First-principles data

## ordered Ga₀.₂₅Al₀.₇₅As₀.₂₅Sb₀.₇₅(112̄0) surface (space group No. 160), 10.8 Å thick layer
PBE results
average nearest-neighbor distance: 2.599 Å
slab thickness between the outermost nuclei: 9.374 Å
smallest interatomic separation: 2.440 Å